First-principles data

According to r²SCAN, SrMgZnGa2 (I-4m2) (at 3 gigapascals) has a density of electronic states g(E) within roughly 0.2 eV on either side of the Fermi level of 0.379 states/eV per atom.
According to rev-vdW-DF2, Nb2V2C3 (R3m) has a density of electronic states g(E) within roughly 0.2 eV on either side of the Fermi level of 0.613 states/eV per atom.
According to LDA, Ta2NbSi2 (P4/mbm) has a density of electronic states g(E) within roughly 0.2 eV on either side of the Fermi level of 0.607 states/eV per atom.
According to HSEsol, Mg6CuGa (I4/mmm) has a density of electronic states g(E) within roughly 0.2 eV on either side of the Fermi level of 0.306 states/eV per atom.
According to TPSS, half-Heusler MnCoTe (under uniaxial strain of -1.5% in the [111] direction) has a density of electronic states g(E) within roughly 0.2 eV on either side of the Fermi level of 0.430 states/eV per atom, an avg. Fermi velocity v_F of 4.543 10⁵ m/s, a spin polarization near the Fermi level of 99.89 % and a largest local spin magnetic moment μ_spin of 3.576 μ_B.
According to r²SCAN, Nb2Ti3Ir (R-3m) (lattice parameters set to Zr2Ti3Ir values) has a density of electronic states g(E) within roughly 0.2 eV on either side of the Fermi level of 0.955 states/eV per atom.
According to r²SCAN, NiPt5Fe2 (I4/mmm) (-3.6% biaxial strain in the (001) plane, other dimensions held) has a density of electronic states g(E) within roughly 0.2 eV on either side of the Fermi level of 0.662 states/eV per atom, a spin polarization near the Fermi level of -42.07 %, a largest local spin magnetic moment μ_spin of 3.426 μ_B, an E(ε) − E(0) of 68.01 meV/atom and an average in-plane stress (σ_xx + σ_yy)/2 (tensile > 0) of -23.51 GPa.
According to vdW-DF3-opt2, Pt2SSe2Te (P3m1) has a density of electronic states g(E) within roughly 0.2 eV on either side of the Fermi level of 0.327 states/eV per atom.
According to LDA, MgPt5 (Cmmm) (uniaxial [100] strain of +1.5%, laterally clamped) has a density of electronic states g(E) within roughly 0.2 eV on either side of the Fermi level of 0.824 states/eV per atom.
According to r²SCAN, Ca2PtAuP2 (P-6m2) has a density of electronic states g(E) within roughly 0.2 eV on either side of the Fermi level of 0.236 states/eV per atom.
According to WC, CaLu2S3 (P-3m1) has a density of electronic states g(E) within roughly 0.2 eV on either side of the Fermi level of 0.308 states/eV per atom.
At the rSCAN level, Ti2Si3 (Fdd2) shows a density of electronic states g(E) within roughly 0.2 eV on either side of the Fermi level of 0.560 states/eV per atom.
At the LDA level, BaSi2 (I41/amd) shows a density of electronic states g(E) within roughly 0.2 eV on either side of the Fermi level of 0.322 states/eV per atom.
At the GGA-PBEsol level, Co2Ge2Si (P-3m1) shows a density of electronic states g(E) within roughly 0.2 eV on either side of the Fermi level of 0.490 states/eV per atom, a modulus of rigidity (Hill average) of 54.53 GPa, a Hill-averaged Young's modulus of 147.6 GPa, a C11 of 225.9 GPa, a C12 of 137.4 GPa and a C13 of 133.1 GPa.
At the r²SCAN level, Ir5Pt (Cmmm) shows a density of electronic states g(E) within roughly 0.2 eV on either side of the Fermi level of 0.965 states/eV per atom.
According to revTPSS, ordered Zr0.5Ti1.5Ta (P4/mmm) has a density of electronic states g(E) within roughly 0.2 eV on either side of the Fermi level of 1.681 states/eV per atom.